DFT results

- NiAg2CuO4 [P2/m], -1% biaxial strain in the (001) plane: CHGNet 0.3.0 (machine-learned potential) volume 12.1 A^3/atom
- Ag3AuO6 [P1]: MACE-MPA-0 (machine-learned potential) volume 13.7 A^3/atom
- rhombohedral In$_4$BP$_5$ [R3m]: PBEsol density of states within about 0.2 eV of the Fermi energy 0.033 states/eV per atom
- TiAlO3 [Pnma]: PBEsol power reflection coefficient at 589 nm 12.06 %, n(589 nm) 2.039, optical extinction coefficient at a wavelength of 589 nm 0.197, n(193 nm) 2.423, optical extinction coefficient at a wavelength of 193 nm 1.322